HSE06 predicts that the Se_S defect (site 1 of 2) in Sc4S3 (#65) (1/12 substitution) (remark: doubtful: it includes the strain energy of another functional's geometry) has a ΔE_sub of 0.72 eV.

HSE06 predicts that the I_Te defect (site 2 of 2) in Ge6SSe3Te2 (#156) (1/6 substitution) (remark: doubtful: it includes the strain energy of another functional's geometry) has a ΔE_sub of 1.08 eV.

HSE06 gives the Ga_Zn defect in Mg2ZnSb2 (#156) (1/9 substitution) a ΔE_sub of 0.47 eV.

PBEsol gives the Al_Si defect (site 1 of 4) in Ge2Si2C (#44) (1/20 substitution) (remark: doubtful: it relaxed to a cell whose proportions differ from the given one's by over 8%) a ΔE_sub of 0.51 eV.

SevenNet-l3i5 (machine-learned potential) gives the Au_Ag defect (next to 3 In and 6 Sr) in SrAgIn (#157) (1/9 substitution) a ΔE_sub of -0.90 eV.

r²SCAN+rVV10 predicts that In substituting for Sn in TlSnCl3 (R-3) (1 in 6) (remark: doubtful: it includes the strain energy of another functional's geometry) has a ΔE_sub of 0.53 eV.

rev-vdW-DF2 gives the Pb_In defect (site 1 of 2) in In2Ga2SeTe3 (#156) (1/8 substitution) a ΔE_sub of 0.81 eV.

r2SCAN predicts that the K_Ba defect in Ba2AuAg3Sn4 (#21) (1/6 substitution) has a ΔE_sub of 1.73 eV.